Calculated properties

Formula  Space group  System  Functional  Remark  Result
AlAs  F-43m  Fe on Al's site at the antiphase boundary on (110), after sliding sideways from the ideal structure, charge 0  r2SCAN meta-GGA  -  magnetic moment of Fe at the site nearest the fault plane 2.98 μB; local magnetic moment on Fe in the bulk-like region away from the fault 3.70 μB
NiAl  Pm-3m  Fe migration by the vacancy mechanism, on Ni's site, paired with a vacancy of Ni  PBEsol on r2SCAN geometries  -  magnetic moment of Fe in the lowest-energy state 0.0 μB
Au  No. 225  substitutional Fe on the Au site at the (111) intrinsic stacking fault  r2SCAN meta-GGA  an electronic state is unsure  magnetic moment of Fe at the site nearest the fault plane 3.30 μB; local magnetic moment on Fe in the bulk-like region away from the fault 3.29 μB
TiSi₂  No. 70  iron diffusing interstitially, axes a < b < c  PBEsol on r2SCAN geometries  -  local magnetic moment on Fe in the transition state 0.65 μB